DFT results

scandium cobalt boride (Sc$_{2}$Co$_{21}$B$_{6}$) [No. 225]; r2SCAN meta-GGA; net moment 1.01 μB/atom
ordered Sn$_{0.25}$Ge$_{0.25}$Si$_{0.5}$ [No. 122]; r2SCAN meta-GGA; net moment 0.00 μB/atom
BiIn15Te8Se16 [Cm]; HSEsol; net moment 0.00 μB/atom
MoIn$_{24}$As$_{7}$Te$_{24}$ [No. 8]; r2SCAN+rVV10 (remark: the magnetic order is undecided); net moment 0.02 μB/atom
samarium thulium oxide (Sm$_{3}$TmO$_{6}$) [No. 206]; HSE06 hybrid DFT (remark: 4f moments left out); net moment 0.00 μB/atom
erbium nickel silicide (ErNiSi$_{2}$) [No. 63]; r2SCAN meta-GGA (remark: 4f moments left out); net moment 0.00 μB/atom
Mg4HgS5 [Cmc21]; r2SCAN meta-GGA; net moment 0.00 μB/atom
Ga$_{2}$SrGe$_{2}$O$_{8}$ [No. 14]; HSE06 hybrid DFT; net moment 0.00 μB/atom
nickelous sulfate [No. 63]; r2SCAN+U+rVV10; net moment 0.00 μB/atom
lead titanium oxide (PbTi$_{2}$O$_{6}$) [No. 60]; r2SCAN+rVV10; net moment 0.00 μB/atom
GaAl$_{8}$ intermetallic [No. 139]; r2SCAN meta-GGA; net moment 0.00 μB/atom
Al4GeSb2Se [I-42m]; r2SCAN+rVV10; net moment 0.00 μB/atom